| compound | symmetry | system | method | remark | result |
|---|---|---|---|---|---|
| H_i near the interface between amorphous SiO₂ and β-Ga₂O₃(010) | - | 1.6 Å from interface 2 in a-SiO₂, bonded to 1 O for q = +1 and to 1 Ga for q = -1 | r²SCAN | one site in one model; the H stays a proton, with its electrons on the stack's own atoms; its depth differs with its charge; the same calculation in HSE06 missed its lab check | effective correlation energy U (charge 0) -1.24 eV |
| diamond cubic Si | Fd3̄m, No. 227 | Te_Si-Te_Si associate, charge +1, spin 1/2, about C3v symmetry, nucleus: Si with 3 Si at 2.33 to 2.34 Å and 1 Te at 2.57 Å, with the most spin, mean of 3 alike | PBEsol on HSE06 geometries | probably depends on the cell's size; the isotropic part lacks core polarization | isotropic ²⁹Si hyperfine coupling a -6.77 MHz; axial ²⁹Si hyperfine coupling b (A∥ = a + 2b) -7.19 MHz |
| rutile SnO₂ | - | Hg_Sn defect, N↑ − N↓ equivalent to 1 μB at q = -1 and 0 μB at q = -2 | r²SCAN + one-dimensional multiphonon theory with HSE06 coupling | from an extrapolated curve; other routes probably dominate; such values missed their lab check badly, and real capture can be far faster | direct multiphonon capture cross-section at 300 K (hole capture at charge -2) 3.1e-19 cm² |
| monoclinic HfO2 | P21/c | Ca on Hf's site next to interstitial Cu, charge +2, spin 1/2, about C1 symmetry, nucleus: Hf with 7 O at 2.07 to 2.18 Å, 2.07 Å from the atom with the most spin | DD-PBE0 on HSE06 geometries | - | net spin on the atom (in its Voronoi cell) -0.018 electrons |
| reactant complex of the gas-phase abstraction Ni(tmeda)Cl2 + OH → Ni(CH3N(CH2)CH2CH2N(CH3)CH3)Cl2 + H2O | - | doublet; tmeda: tetramethylethylenediamine | ωB97M-V//ωB97X-D3(BJ) | not checked against measurements; spin-contaminated | enthalpy at 298 K relative to the separated reactants -94.2 kJ/mol |
| amorphous Ga2O3 | - | O atom (bonded to 3 Ga; 3.09 Å from the defect) at interstitial H (charge -1; as a hydroxyl; nearest metals Ga at 2.4 Å, Ga at 2.5 Å, Ga at 2.6 Å, Ga at 2.6 Å and Ga at 2.9 Å) | r²SCAN | not checked against measurements; a learned potential made the glass; metals trap two of the electrons; includes a lasting rearrangement of the glass; without the cell's charged background, about 0.2 eV higher per unit of positive charge; with the core hole its sign may differ | initial-state O 1s binding-energy shift (relative to its element's mean in the defect-free film) -0.60 eV; initial-state O 1s binding-energy shift (relative to the same atom without the defect) 0.14 eV |
| gas-phase ion-pair formation e⁻ + Sn(MeCp)2 → Sn(MeCp)⁺ + MeCp⁻ + e⁻ | - | - | r²SCAN-D4//ωB97X-D3(BJ) | not checked against measurements | thermochemical threshold energy at 0 K 6.09 eV |
| CH2 adsorbed on Si-terminated PtSi(011) (axes b < a < c) precovered with 3.8 CH3 per nm² | - | 1.58 nm² cell | r²SCAN+rVV10//rev-vdW-DF2 | the same calculation in rev-vdW-DF2 missed its lab check on clean surfaces; an adsorbed state may be short-lived | change in adsorption energy from the clean surface (positive if weaker) -0.06 eV |
| MFM capacitor at 0 V (ferroelectric: tetragonal P4mm BaTiO₃ (001), both electrodes: V (001)) | - | 17 cation planes thick, ending in BaO, bcc V strained to fit the film, started as one domain, polarity named as it started | r²SCAN+rVV10 | not checked against measurements; the electrode is strained by up to 5.9%; the film split into two opposed domains, so its polarization and field are only means; carriers spilled into the film in r2SCAN+rVV10, so barriers and fields reflect a pinned band edge, not the interface; rough, as the potential in the film isn't linear | out-of-plane electric field in the film (negative if it opposes the polarization) -0.1 MV/cm |
| V_O–F complex near the interface of SiO₂ with Si(001), model 3 | - | 0.3 Å deep in Si, measured from interface 1 | HISS | one site in one model; a metastable level in HSE06; the same calculation in HSE06 missed its lab check | transition level above valence band of Si (+1/0) 1.23 eV; transition level above valence band of Si (0/-1) 1.31 eV |
| cyclo[CH(SiH₂)CHCHCHCH]* -> (Cp)* + SiH₂* on Co/Si-terminated CoSi₂(110) | - | - | harmonic transition-state theory on optB88-vdW//rev-vdW-DF2 | the same calculation in rev-vdW-DF2 missed its lab check on barriers | log10 of the forward rate constant in s⁻¹ (200 °C) 5.9; log10 of the forward rate constant in s⁻¹ (300 °C) 7.3; log10 of the forward rate constant in s⁻¹ (400 °C) 8.2; log10 of the backward rate constant in s⁻¹ (300 °C, per site at unit coverages) 8.8 |
| Al_Ga defect near the interface between amorphous Al₂O₃ and the amorphous InGaZnO₄ beneath it | - | distance to interface 2 = 0.3 Å, in a-InGaZnO₄, O coordination number 5 | r²SCAN | one site in one model; involves a charge at which the stack's own anions bond to each other; not converged with the cell's size; the same calculation in HSE06 missed its lab check | effective correlation energy U (charge +1) 0.15 eV |
| hydrogen-occupied oxygen vacancy (one H) in a-Al-Sn-Zn-O, metal atomic ratio Al:Sn:Zn = 1:2:4 | - | - | DD-PBE0 | a learned potential made the glass; not checked against measurements | standard deviation over sites of the reaction energy per H of filling the vacancy from H2 gas (charge 0 when empty and +1 when filled, Fermi level at the conduction band minimum) 0.46 eV; standard deviation over sites of the reaction energy per H of filling the vacancy from H2 gas (charge +2 when empty and +1 when filled, Fermi level at the conduction band minimum) 0.30 eV |
| V_As near the HfO₂/GaAs(001) interface (Ga-terminated GaAs) | - | distance into GaAs from interface 1 of 7.6 Å, interface 1 being the upper (001) face of GaAs with cation termination, against HfO₂, neighbours 4 Ga | TASK | one site in one model; a metastable level in HSE06; the same calculation in HSE06 missed its lab check | transition level above valence band of GaAs (+1/0) 0.56 eV; transition level above valence band of GaAs (0/-1) 0.42 eV |
| amorphous In-Zn-O with In:Zn = 1:2 | - | Zn atom (bonded to 4 O; 3.06 Å from the defect) at an O vacancy (charge +2; the missing O was bonded to 2 In and 2 Zn; nearest metals In at 2.4 Å, Zn at 2.5 Å, Zn at 2.7 Å, In at 2.8 Å and Zn at 2.9 Å) | r²SCAN | not checked against measurements; a learned potential made the glass; includes a lasting rearrangement of the glass; without the cell's charged background, about 0.2 eV higher per unit of positive charge; with the core hole its sign may differ | initial-state Zn 1s binding-energy shift (relative to its element's mean in the defect-free film) 0.00 eV; initial-state Zn 1s binding-energy shift (relative to the same atom without the defect) -0.01 eV |
| Si₀.₅Ge₀.₅(100)-(2×1) with its dimer atoms each bearing one Cl | - | etch step (*Ge)(*Si)(*SiCl)GeCl + Cl(g) → (*Si)(*SiCl)GeCl2 + *Ge• (Cl• breaking the Ge-Ge back bond), at a site where one Ge atom starts bonded to Cl at 2.16, Si at 2.41, Si at 2.47, Ge at 2.44 Å, 1.22 nm² cell | RPBE//r²SCAN+rVV10 | not checked against measurements; one random arrangement of the alloy; without the halogen atom's spin-orbit coupling | adsorption energy before reaction (negative if bound) -0.12 eV |